Calculated properties

## monoclinic BaAlNbO$_{5}$ (No. 15)
SevenNet-0 (machine-learned potential) results
Debye temperature (elastic): 446.5 K

## Cs2HgSnTe4 (I-42m, tetragonal)
PBEsol results
Debye temperature (elastic): 110.8 K